Calculated properties

Q: What does DFT-r2SCAN give for CuO (space group P42/mmc) (+1.5% biaxial strain in the (100) plane)?
A: The calculated electronic band gap is 0.00 eV.

Q: What does DFT-PBEsol give for Ga1 Mg1 Pt6 (space group P4/mmm) (remark: without LO-TO splitting)?
A: The highest phonon wavenumber at q = 0 (without LO–TO splitting) is 294 cm^-1.